Simulation summary

Zr<sub>4</sub>CN<sub>3</sub> (Pm-3m)
functional: PBEsol with the coupling to phonons
electronic heat capacity coefficient γ<sub>el</sub>: 8.51 mJ/(mol K²)

CaPtSi (P2<sub>1</sub>3)
functional: r²SCAN
hyperbolic bandwidth: 0.00 eV
CIELAB chroma: 4
color coordinate L*: 78
colour coordinate a*: 3
CIELAB b*: 2
smallest principal plasma frequency ħω_p: 2.87 eV

BaLa<sub>2</sub>ON<sub>2</sub> (Cm)
functional: r²SCAN
theoretical density: 6.34 g cm⁻³
ΔE vs. competing phases: 49 meV atom⁻¹
cohesive energy: 5.60 eV per atom

BiMgO(BO<sub>3</sub>) (Pnma)
functional: r²SCAN+rVV10
theoretical density: 5.94 g cm⁻³
cohesive energy: 5.48 eV per atom

iron zinc boride Fe4ZnB4 (P-4m2)
functional: r²SCAN
E<sub>form</sub>: -0.22 eV per atom

KAuSe (Pmma)
functional: r²SCAN
E<sub>form</sub>: -0.83 eV per atom

Li5I2Br3 (I4/mmm)
functional: r²SCAN
clamped-ion dielectric permittivity ε(∞): 3.42
lowest optical phonon frequency ω<sub>opt</sub>(Γ): 33 1/cm
max. Gamma-point phonon frequency (incl. LO/TO splitting): 361 1/cm
combined spectral width of the hyperbolic regions: 262 1/cm
frequency of the softest polar mode: 33 1/cm

YGaC (Cmcm)
functional: r²SCAN+rVV10
atomic volume: 15.9 A^3/atom

Ti<sub>6</sub>IrIn (Pm-3)
functional: r²SCAN
E<sub>form</sub>: -0.36 eV per atom

LiPdAl2 (Fm-3m)
functional: PBEsol
ω<sub>log</sub>: 22.4 meV
λ⟨ω²⟩: 240 meV²

CrB-type calcium monosilicide
functional: phonons alone in r²SCAN, at 300 K
electron mean free path λ at 300 K (r2SCAN): 9.4 nm

mercuric iodide (Pnma)
functional: HSE06+D3
calculated electronic band gap: 2.27 eV
expt.: HgI2 (red, P42/nmc): band gap = 2.2 eV (approximate value)

Sc2ReIn (P4/mmm)
functional: r²SCAN
E<sub>form</sub>: -0.33 eV per atom

Li<sub>4</sub>Br<sub>3</sub>Cl (Pm-3m), gap: HSE06, wavelength: 193, thickness: 500
functional: r²SCAN+rVV10 with independent particles and HSE06's gap, at long wavelengths
long-wavelength refractive index (IPA): 1.80
long-wavelength birefringence in the independent-particle approximation: 0.000

Pt<sub>2</sub>GaAl<sub>2</sub> (P-3m1)
functional: rev-vdW-DF2
atomic volume: 16.3 A^3/atom

CsAuSi (Immm)
functional: phonons alone in r²SCAN, at 300 K
electron mean free path λ at 300 K (r2SCAN): 8.0 nm